At the RPBE//r2SCAN+rVV10 level, the etch step (*Si)3Si• + HBr(g) → (*Si)3SiBr + H(g) (the dangling bond taking Br from HBr) on F-terminated Si(111) with one F per top-layer Si atom (1.15 nm² supercell) (remark: not checked against measurements) shows an adsorption energy before reaction (negative if bound) of 0.01 eV, a reaction energy (from the separated reactants to the separated products) of 0.64 eV, a reaction energy (from the separated reactants to the adsorbed products, before desorption) of 0.68 eV and a desorption energy of the gaseous product of -0.04 eV. According to r2SCAN+rVV10, the etch step (*O)3HfF + H2O(g) → (*O)2HfF(OH)···*OH (H2O adding across the Hf-O back bond; Hf in place of the reacting Si atom) on α-cristobalite SiO2(101) slab terminated by 4.9 single Si–OH groups per nm² of surface (cell area 1.63 nm²) (remark: not checked against measurements) has an adsorption energy before reaction (negative if bound) of -1.16 eV, a reaction energy (from the separated reactants to the product) of -0.44 eV and a reaction energy (from the separated reactants to the product, at the best site found) of -0.81 eV.